crystal	symmetry	system	theory	remark	result	measured
Nb6InSn	Pm-3	neutral Sn vacancy, 32-atom cell, from the pure elements	PET-OMat-S (machine-learned potential)	-	formation energy 3.86 eV	-
Al5 As1 Sb4(11-20) surface	R3m	6.4 Å film	PET-OMat-S (machine-learned potential)	-	surface energy 0.56 J/m²	-
Br1 I1 K2	P4/mmm	sulfur substitutional on bromine, 1 in 8	DFT (PBE)	-	net spin moment of the cell 1 μB; largest spin moment on one atom 0.398 μB	-
RbH	I4/mmm	neutral Rb interstitial, under -2% of biaxial strain in the (001) plane, 32-atom cell	RPBE	doubtful	net spin moment of the cell 0.280 μB; largest spin moment on one atom 0.003 μB	-
K3Na3Sb2O8	P2	-	DFT (PBEsol)	-	energy of mixing from K3SbO4 and Na3SbO4 in the P2/c structure 37.87 meV/atom	-
MnP-type PdSi(010) surface	Pnma	6.9 Å film	DFT (PBEsol)	doubtful: it includes the strain energy of another functional's geometry	surface energy 1.53 J/m²	-
molybdenum phosphide (MoP)	P63/mmc	(10-10) facet, 8.3 Å film	DFT (LDA)	-	work function 5.01 eV	-
Al1 O4 P1	P21	-	PBE0@PBE	-	calculated band gap 8.05 eV	Al1 O4 P1 (phase not stated): optical gap 8.1 eV
W3GeSi5	Fmm2	V substituting for W (next to 1 Ge and 9 Si), 1 in 9	DFT (PBEsol)	doubtful	density of states within about 0.4 eV of the Fermi level 0.191 states/eV per atom	-
NbW2Mo2 intermetallic	Cm	(010) facet, 9.0 Å film	DFT (PBE)	-	surface energy 2.91 J/m²	-
niobium molybdenum sulfide (NbMo3S8)	P-6m2	-	optB88-vdW	-	density of states within about 0.4 eV of the Fermi level 0.189 states/eV per atom	-
CoNi4 intermetallic	C2/m	(001) facet, 15.7 Å film	DFT (PBEsol)	-	net magnetic moment 0.86 μB per atom	-
RuCu2Al6 intermetallic	P-3m1	-	DFT (PBEsol)	-	lattice constant a 4.035 Å; lattice constant c 10.24 Å	-
Ga2AlBi3 intermetallic	P3m1	neutral aluminum vacancy, 24-atom cell, from the pure elements	DFT (PBEsol)	doubtful: it includes the strain energy of another functional's geometry	formation energy 1.37 eV	-
tungsten molybdenum sulfide (W3MoS8)	Imm2	antimony substitutional on molybdenum, 1 in 4	DFT (LDA)	doubtful	net spin moment of the cell 0.083 μB; largest spin moment on one atom 0.010 μB	-
Al2 As1 Sb1(11-20) surface	P3m1	6.3 Å film	HSEsol	-	ionization potential 5.58 eV	-